Simulation summary

Formula, Case, Theory, Al–Br separation for the bond created by the reaction [angstrom], Al-Br MBO (bond formed on reaction)
ligand-exchange intermediate for BBr3(g) + Al(CH3)2Cl(g) → BBr2Cl(g) + Al(CH3)2Br(g), "singlet, with both the old and the new bonds", ωB97X-D3(BJ), 2.46, 0.60